Calculated properties

At the HSE06@PBE level, InRbS₂ in I4/mcm, tetragonal shows a calculated smallest valence-to-conduction band gap at the same k-point of 3.164 eV.
Experimentally, SnTi3 (P63/mmc) has a density of 6 g/cm³. According to GGA-PBE, SnTi₃ in Pm-3m, cubic has a lattice parameter a of 4.164 Å, a calculated density of 6.034 g/cm^3, a mean nearest-neighbour distance of 2.944 Å, a shortest Ti–X distance (X in the first shell) of 2.944 Å and a largest Ti–ligand distance in the first coordination shell of 2.944 Å.
At the GGA-PBEsol level, In2Fe2CSe in P4mm (+0.8% biaxial strain in the (001) plane) shows a volume of 17.4 Å^3/atom.
At the HSE06@PBE level, Al₂GaInO₆ in Cm, monoclinic (biaxially strained by +3% in the (100) plane) shows a calculated band gap of 3.93 eV.